At the CCSD(T) with measured sublimation enthalpies level, the reaction Ru(C2H5)Cp(CO)2(g) + 2 CH3CH2OH(g) → Ru(s) + 2 CH3CHO(g) + 7/2 C2H4(g) + 2 CO(g) shows a ΔH_rxn(298 K) of 3.32 eV.

According to ωB97M-V without VV10//ωB97X-D3(BJ), gaseous AlCl2(OSiH3) (name: dichloro(siloxo)aluminium) has a permanent electric dipole moment of 0.88 D.

At the DD-PBE0 on r2SCAN+rVV10 geometries level, a (001) superlattice of anatase TiO2 and SnO2 (1 and 1 cation planes in turn, stress-free, space group I-4m2) (remark: not checked against measurements) shows a theoretical E_gap of 4.1 eV.

According to DFT-HSE06, a vacant O site near the interface of the Hf0.5Zr0.5O2/SiO2 stack on the (001) face of Si (1.8 Å into the amorphous Hf0.5Zr0.5O2 from interface 3, the second interface of SiO2 with Hf0.5Zr0.5O2, at a site bonded to 1 Hf + 1 Si) (remark: one site in one model; one charge is only metastable; not converged with the cell's size; a lower structure may be missing; this method missed its lab check; includes rebonding) has a mass-weighted distortion ΔQ (+2/0) of 18.1 amu^½ Å.

According to harmonic transition-state theory on r2SCAN+rVV10//rev-vdW-DF2, the surface step AlH(CH3)2* + TiBr4* → AlH(CH3)2Br* + TiBr3* on the aluminum-terminated (110) face of Al3Ti (remark: the same calculation in rev-vdW-DF2 missed its lab check on barriers; may include the slab's own magnetism; the program warned about an electronic state) has a log10(kf/s⁻¹) at 200 °C, per site at unit coverages of 9.7, a log10(kf/s⁻¹) at 300 °C, per site at unit coverages of 10.3, a log10(kf/s⁻¹) at 400 °C, per site at unit coverages of 10.7 and a log10 kb (s⁻¹ per site, unit coverages) at 300 °C of 10.5.

According to LAK on r2SCAN geometries, an O atom (neighbours Ga at 1.85 Å (which has 3 O), Zn at 1.99 Å (4 O), In at 2.22 Å (6 O); 2.9 Å from the defect) at an O vacancy holding one H (charge 0; as H on metal; the missing O was bonded to 3 In and 1 Ga; nearest metals Zn at 1.7 Å, Ga at 1.8 Å, In at 2.5 Å, Zn at 2.9 Å and Zn at 3.5 Å) in amorphous oxide with a metal composition of In:Ga:Zn = 3:1:2 (remark: not checked against measurements; a learned potential made the glass; this form is never the stable one in HSE06) has an isotropic component of the ¹⁷O hyperfine tensor of -53.0 MHz, a smallest-magnitude ¹⁷O A-tensor principal component of -42.6 MHz, a principal ¹⁷O hyperfine coupling constant of intermediate magnitude of -43.0 MHz and an oxygen-17 principal hyperfine parameter A of largest magnitude of -73.4 MHz.

At the RPBE on r2SCAN+rVV10 geometries level, a short-circuited W(110)/Hf0.5Zr0.5O2(001)/W(110) capacitor with a polar Pca2_1 film (8 cation planes thick, ordered alloy, bcc W strained to fit the film, abrupt single-domain model, polarization counted from cubic fluorite, with 1 O added for each outermost cation at its top interface, at the bottom electrode) (remark: the same calculation in r2SCAN+rVV10 missed its lab check; includes any change in the interface's bonding) shows a ferroelectric modulation of the electron barrier height (polarisation away from minus towards the electrode) of -0.39 eV.

According to transition-state theory on optB88-vdW//r2SCAN+rVV10, the reaction O-H* + RuO4 → O-RuO3(OH)* on (0001)-oriented wurtzite ZnO with a hydroxyl-terminated surface carrying 5.6 bridged OH groups/nm² (A = 1.08 nm², P = 10 Pa) (remark: r2SCAN+rVV10 missed its lab check on sticking probabilities; a higher saddle may lie on the way; includes a rearrangement of the surface; other bonds change too; the path was followed in a higher electronic state; the polar slab has an unscreened field; the product can fall back, so it assumes a further step that takes 1 s) has a log10(net TOF / s⁻¹) at 150 °C, without competing reactions of -2.1, a log10(net TOF / s⁻¹) at 250 °C, without competing reactions of -4.1, a log10(net TOF / s⁻¹) at 350 °C, without competing reactions of -5.4 and a log10(net TOF / s⁻¹) at 450 °C, without competing reactions of -6.4.